Simulation summary

amorphous InGaZnO4 cooled from the melt at 270 K/ps, Ga atom (bonded to 4 O and 1 H; to 4 O without the defect; 2.15 Å from the defect) at interstitial H (charge -1; as H on metal; nearest metals Ga at 1.6 Å, Ga at 2.2 Å, In at 2.2 Å, Ga at 2.8 Å and Zn at 3.0 Å); HSE06 on r²SCAN geometries (remark: such values missed their lab check; a learned potential made the glass; usually not the lowest form at this charge); quadrupole coupling C_Q of ⁷¹Ga: -8.5 MHz